Calculated properties

compound  case  functional  result
isolated neutral Be–Mg atom pair  lowest electronic state identified  scalar-relativistic r2SCAN  energy of the highest occupied orbital at an internuclear distance of 1.2 Å -4.79 eV; energy of the highest occupied orbital at an internuclear distance of 1.3 Å -4.55 eV; energy of the highest occupied orbital at an internuclear distance of 1.4 Å -4.30 eV; energy of the highest occupied orbital at an internuclear distance of 1.5 Å -4.05 eV; energy of the highest occupied orbital at an internuclear distance of 1.6 Å -4.22 eV; energy of the highest occupied orbital at an internuclear distance of 1.8 Å -3.84 eV
an isolated pair of neutral Se and Kr atoms  lowest electronic state found  scalar-relativistic r2SCAN  energy of the highest occupied orbital at an internuclear distance of 2.2 Å -5.42 eV; energy of the highest occupied orbital at an internuclear distance of 2.4 Å -5.56 eV; energy of the highest occupied orbital at an internuclear distance of 2.6 Å -5.60 eV; energy of the highest occupied orbital at an internuclear distance of 2.8 Å -5.70 eV; energy of the highest occupied orbital at an internuclear distance of 3 Å -5.79 eV; energy of the highest occupied orbital at an internuclear distance of 3.25 Å -5.86 eV
isolated neutral Mo–Cs atom pair  lowest electronic state identified  scalar-relativistic r2SCAN  energy of the highest occupied orbital at an internuclear distance of 0.8 Å -3.87 eV; energy of the highest occupied orbital at an internuclear distance of 0.9 Å -4.15 eV; energy of the highest occupied orbital at an internuclear distance of 1 Å -4.28 eV; energy of the highest occupied orbital at an internuclear distance of 1.1 Å -4.56 eV; energy of the highest occupied orbital at an internuclear distance of 1.2 Å -4.35 eV; energy of the highest occupied orbital at an internuclear distance of 1.3 Å -4.54 eV
isolated neutral Sb–Te atom pair  lowest electronic state identified  scalar-relativistic r2SCAN  energy of the highest occupied orbital at an internuclear distance of 2.4 Å -4.49 eV
isolated neutral Fe–Kr atom pair  lowest electronic state identified  scalar-relativistic r2SCAN  energy of the highest occupied orbital at an internuclear distance of 0.25 Å -5.79 eV; energy of the highest occupied orbital at an internuclear distance of 0.3 Å -6.12 eV; energy of the highest occupied orbital at an internuclear distance of 0.35 Å -4.12 eV; energy of the highest occupied orbital at an internuclear distance of 0.4 Å -3.68 eV; energy of the highest occupied orbital at an internuclear distance of 0.45 Å -4.47 eV; energy of the highest occupied orbital at an internuclear distance of 0.5 Å -3.90 eV
isolated neutral K–Zr atom pair  lowest electronic state identified  scalar-relativistic r2SCAN  energy of the highest occupied orbital at an internuclear distance of 0.25 Å -3.66 eV; energy of the highest occupied orbital at an internuclear distance of 0.3 Å -3.81 eV; energy of the highest occupied orbital at an internuclear distance of 0.35 Å -4.70 eV; energy of the highest occupied orbital at an internuclear distance of 0.4 Å -3.14 eV; energy of the highest occupied orbital at an internuclear distance of 0.45 Å -3.08 eV; energy of the highest occupied orbital at an internuclear distance of 0.5 Å -3.30 eV
isolated neutral Kr–Pb atom pair  lowest electronic state identified  scalar-relativistic r2SCAN  energy of the highest occupied orbital at an internuclear distance of 0.35 Å -4.67 eV; energy of the highest occupied orbital at an internuclear distance of 0.4 Å -3.49 eV; energy of the highest occupied orbital at an internuclear distance of 0.45 Å -2.08 eV; energy of the highest occupied orbital at an internuclear distance of 0.5 Å -3.33 eV; energy of the highest occupied orbital at an internuclear distance of 0.6 Å -3.09 eV; energy of the highest occupied orbital at an internuclear distance of 0.7 Å -3.09 eV
isolated neutral Kr–Hg atom pair  lowest electronic state identified  scalar-relativistic r2SCAN  energy of the highest occupied orbital at an internuclear distance of 2.4 Å -5.64 eV; energy of the highest occupied orbital at an internuclear distance of 2.6 Å -6.03 eV; energy of the highest occupied orbital at an internuclear distance of 2.8 Å -6.34 eV; energy of the highest occupied orbital at an internuclear distance of 3 Å -6.56 eV; energy of the highest occupied orbital at an internuclear distance of 3.25 Å -6.75 eV; energy of the highest occupied orbital at an internuclear distance of 3.5 Å -6.87 eV
an isolated pair of neutral B and Ar atoms  lowest electronic state found  scalar-relativistic r2SCAN  energy of the highest occupied orbital at an internuclear distance of 0.3 Å -1.92 eV; energy of the highest occupied orbital at an internuclear distance of 0.35 Å -2.17 eV; energy of the highest occupied orbital at an internuclear distance of 0.4 Å -2.28 eV; energy of the highest occupied orbital at an internuclear distance of 0.45 Å -2.32 eV; energy of the highest occupied orbital at an internuclear distance of 0.5 Å -2.30 eV; energy of the highest occupied orbital at an internuclear distance of 0.6 Å -3.85 eV
isolated neutral Ni–Rb atom pair  lowest electronic state identified  scalar-relativistic r2SCAN  energy of the highest occupied orbital at an internuclear distance of 2 Å -2.97 eV; energy of the highest occupied orbital at an internuclear distance of 2.2 Å -3.26 eV; energy of the highest occupied orbital at an internuclear distance of 2.4 Å -3.02 eV
isolated neutral C–Si atom pair  lowest electronic state identified  scalar-relativistic r2SCAN  energy of the highest occupied orbital at an internuclear distance of 0.07 Å -2.13 eV; energy of the highest occupied orbital at an internuclear distance of 0.1 Å -2.39 eV; energy of the highest occupied orbital at an internuclear distance of 0.125 Å -2.45 eV; energy of the highest occupied orbital at an internuclear distance of 0.15 Å -1.99 eV; energy of the highest occupied orbital at an internuclear distance of 0.2 Å -9.91 eV; energy of the highest occupied orbital at an internuclear distance of 0.25 Å -9.54 eV
isolated neutral Cl–Cs atom pair  lowest electronic state identified  scalar-relativistic r2SCAN  energy of the highest occupied orbital at an internuclear distance of 0.25 Å -3.83 eV; energy of the highest occupied orbital at an internuclear distance of 0.3 Å -3.67 eV; energy of the highest occupied orbital at an internuclear distance of 0.35 Å -3.83 eV; energy of the highest occupied orbital at an internuclear distance of 0.4 Å -3.99 eV; energy of the highest occupied orbital at an internuclear distance of 0.45 Å -3.92 eV; energy of the highest occupied orbital at an internuclear distance of 0.5 Å -3.88 eV
isolated neutral Zn–I atom pair  lowest electronic state identified  scalar-relativistic r2SCAN  energy of the highest occupied orbital at an internuclear distance of 2.2 Å -5.42 eV; energy of the highest occupied orbital at an internuclear distance of 2.4 Å -5.73 eV
isolated neutral Li–Pt atom pair  lowest electronic state identified  scalar-relativistic r2SCAN  energy of the highest occupied orbital at an internuclear distance of 0.125 Å -3.02 eV; energy of the highest occupied orbital at an internuclear distance of 0.15 Å -3.05 eV; energy of the highest occupied orbital at an internuclear distance of 0.2 Å -3.09 eV; energy of the highest occupied orbital at an internuclear distance of 0.25 Å -3.11 eV; energy of the highest occupied orbital at an internuclear distance of 0.3 Å -3.16 eV; energy of the highest occupied orbital at an internuclear distance of 0.35 Å -3.24 eV
isolated neutral Pd–Ba atom pair  lowest electronic state identified  scalar-relativistic r2SCAN  energy of the highest occupied orbital at an internuclear distance of 1.4 Å -3.06 eV; energy of the highest occupied orbital at an internuclear distance of 1.5 Å -3.04 eV; energy of the highest occupied orbital at an internuclear distance of 1.6 Å -3.05 eV; energy of the highest occupied orbital at an internuclear distance of 1.8 Å -3.12 eV; energy of the highest occupied orbital at an internuclear distance of 2 Å -3.23 eV; energy of the highest occupied orbital at an internuclear distance of 2.2 Å -3.32 eV
isolated neutral O–Ne atom pair  lowest electronic state identified  scalar-relativistic r2SCAN  energy of the highest occupied orbital at an internuclear distance of 0.7 Å -2.23 eV; energy of the highest occupied orbital at an internuclear distance of 0.8 Å -3.36 eV; energy of the highest occupied orbital at an internuclear distance of 0.9 Å -4.43 eV; energy of the highest occupied orbital at an internuclear distance of 1 Å -5.27 eV; energy of the highest occupied orbital at an internuclear distance of 1.1 Å -5.92 eV; energy of the highest occupied orbital at an internuclear distance of 1.2 Å -6.42 eV
an isolated pair of neutral C and Sr atoms  lowest electronic state found  scalar-relativistic r2SCAN  energy of the highest occupied orbital at an internuclear distance of 1.5 Å -3.57 eV; energy of the highest occupied orbital at an internuclear distance of 1.6 Å -3.30 eV; energy of the highest occupied orbital at an internuclear distance of 1.8 Å -2.96 eV; energy of the highest occupied orbital at an internuclear distance of 2 Å -3.20 eV
isolated neutral Mo–Ru atom pair  lowest electronic state identified  scalar-relativistic r2SCAN  energy of the highest occupied orbital at an internuclear distance of 0.7 Å -3.94 eV; energy of the highest occupied orbital at an internuclear distance of 0.8 Å -4.25 eV; energy of the highest occupied orbital at an internuclear distance of 0.9 Å -4.12 eV; energy of the highest occupied orbital at an internuclear distance of 1 Å -4.13 eV; energy of the highest occupied orbital at an internuclear distance of 1.1 Å -3.65 eV; energy of the highest occupied orbital at an internuclear distance of 1.2 Å -3.49 eV
isolated neutral B–Y atom pair  lowest electronic state identified  scalar-relativistic r2SCAN  energy of the highest occupied orbital at an internuclear distance of 1.5 Å -3.81 eV; energy of the highest occupied orbital at an internuclear distance of 1.6 Å -3.44 eV; energy of the highest occupied orbital at an internuclear distance of 1.8 Å -3.50 eV; energy of the highest occupied orbital at an internuclear distance of 2 Å -3.89 eV
isolated neutral Be–Kr atom pair  lowest electronic state identified  scalar-relativistic r2SCAN  energy of the highest occupied orbital at an internuclear distance of 2.4 Å -4.65 eV; energy of the highest occupied orbital at an internuclear distance of 2.6 Å -4.94 eV; energy of the highest occupied orbital at an internuclear distance of 2.8 Å -5.18 eV; energy of the highest occupied orbital at an internuclear distance of 3 Å -5.37 eV; energy of the highest occupied orbital at an internuclear distance of 3.25 Å -5.52 eV; energy of the highest occupied orbital at an internuclear distance of 3.5 Å -5.62 eV
isolated neutral Sc–Ga atom pair  lowest electronic state identified  scalar-relativistic r2SCAN  energy of the highest occupied orbital at an internuclear distance of 1.8 Å -3.79 eV; energy of the highest occupied orbital at an internuclear distance of 2 Å -3.55 eV; energy of the highest occupied orbital at an internuclear distance of 2.2 Å -3.51 eV; energy of the highest occupied orbital at an internuclear distance of 2.4 Å -3.94 eV
isolated neutral Ag–W atom pair  lowest electronic state identified  scalar-relativistic r2SCAN  energy of the highest occupied orbital at an internuclear distance of 1.5 Å -4.26 eV; energy of the highest occupied orbital at an internuclear distance of 1.6 Å -4.27 eV; energy of the highest occupied orbital at an internuclear distance of 1.8 Å -4.40 eV; energy of the highest occupied orbital at an internuclear distance of 2 Å -4.44 eV; energy of the highest occupied orbital at an internuclear distance of 2.2 Å -4.45 eV; energy of the highest occupied orbital at an internuclear distance of 2.4 Å -4.49 eV
isolated neutral Cl–Zr atom pair  lowest electronic state identified  scalar-relativistic r2SCAN  energy of the highest occupied orbital at an internuclear distance of 2 Å -2.95 eV
an isolated pair of neutral P and Pd atoms  lowest electronic state found  scalar-relativistic r2SCAN  energy of the highest occupied orbital at an internuclear distance of 0.6 Å -6.25 eV; energy of the highest occupied orbital at an internuclear distance of 0.7 Å -6.59 eV; energy of the highest occupied orbital at an internuclear distance of 0.8 Å -5.13 eV; energy of the highest occupied orbital at an internuclear distance of 0.9 Å -4.85 eV; energy of the highest occupied orbital at an internuclear distance of 1 Å -5.10 eV; energy of the highest occupied orbital at an internuclear distance of 1.1 Å -5.36 eV
isolated neutral Kr–W atom pair  lowest electronic state identified  scalar-relativistic r2SCAN  energy of the highest occupied orbital at an internuclear distance of 2.4 Å -3.33 eV; energy of the highest occupied orbital at an internuclear distance of 2.6 Å -3.56 eV; energy of the highest occupied orbital at an internuclear distance of 2.8 Å -3.77 eV; energy of the highest occupied orbital at an internuclear distance of 3 Å -3.93 eV; energy of the highest occupied orbital at an internuclear distance of 3.25 Å -4.08 eV
isolated neutral Cr–Pt atom pair  lowest electronic state identified  scalar-relativistic r2SCAN  energy of the highest occupied orbital at an internuclear distance of 0.3 Å -5.88 eV; energy of the highest occupied orbital at an internuclear distance of 0.35 Å -5.91 eV; energy of the highest occupied orbital at an internuclear distance of 0.4 Å -3.85 eV; energy of the highest occupied orbital at an internuclear distance of 0.45 Å -3.64 eV; energy of the highest occupied orbital at an internuclear distance of 0.5 Å -3.62 eV; energy of the highest occupied orbital at an internuclear distance of 0.6 Å -4.25 eV
isolated neutral Rh–Pb atom pair  lowest electronic state identified  scalar-relativistic r2SCAN  energy of the highest occupied orbital at an internuclear distance of 1.5 Å -3.85 eV; energy of the highest occupied orbital at an internuclear distance of 1.6 Å -3.99 eV; energy of the highest occupied orbital at an internuclear distance of 1.8 Å -4.20 eV; energy of the highest occupied orbital at an internuclear distance of 2 Å -4.22 eV; energy of the highest occupied orbital at an internuclear distance of 2.2 Å -3.98 eV; energy of the highest occupied orbital at an internuclear distance of 2.4 Å -4.15 eV
isolated neutral Y–Xe atom pair  lowest electronic state identified  scalar-relativistic r2SCAN  energy of the highest occupied orbital at an internuclear distance of 0.35 Å -5.06 eV; energy of the highest occupied orbital at an internuclear distance of 0.4 Å -3.73 eV; energy of the highest occupied orbital at an internuclear distance of 0.45 Å -3.59 eV; energy of the highest occupied orbital at an internuclear distance of 0.5 Å -4.91 eV; energy of the highest occupied orbital at an internuclear distance of 0.6 Å -3.05 eV; energy of the highest occupied orbital at an internuclear distance of 0.7 Å -2.99 eV
isolated neutral S–Tl atom pair  lowest electronic state identified  scalar-relativistic r2SCAN  energy of the highest occupied orbital at an internuclear distance of 0.7 Å -3.57 eV; energy of the highest occupied orbital at an internuclear distance of 0.8 Å -3.36 eV; energy of the highest occupied orbital at an internuclear distance of 0.9 Å -3.48 eV; energy of the highest occupied orbital at an internuclear distance of 1 Å -3.68 eV; energy of the highest occupied orbital at an internuclear distance of 1.1 Å -3.87 eV; energy of the highest occupied orbital at an internuclear distance of 1.2 Å -4.06 eV
isolated neutral Si–Cr atom pair  lowest electronic state identified  scalar-relativistic r2SCAN  energy of the highest occupied orbital at an internuclear distance of 1.6 Å -4.59 eV; energy of the highest occupied orbital at an internuclear distance of 1.8 Å -4.85 eV; energy of the highest occupied orbital at an internuclear distance of 2 Å -4.60 eV
isolated neutral Zn–La atom pair  lowest electronic state identified  scalar-relativistic r2SCAN  energy of the highest occupied orbital at an internuclear distance of 2.2 Å -3.22 eV; energy of the highest occupied orbital at an internuclear distance of 2.4 Å -3.24 eV; energy of the highest occupied orbital at an internuclear distance of 2.6 Å -3.28 eV
isolated neutral Nb–Xe atom pair  lowest electronic state identified  scalar-relativistic r2SCAN  energy of the highest occupied orbital at an internuclear distance of 2.4 Å -3.21 eV; energy of the highest occupied orbital at an internuclear distance of 2.6 Å -3.22 eV; energy of the highest occupied orbital at an internuclear distance of 2.8 Å -3.26 eV; energy of the highest occupied orbital at an internuclear distance of 3 Å -3.32 eV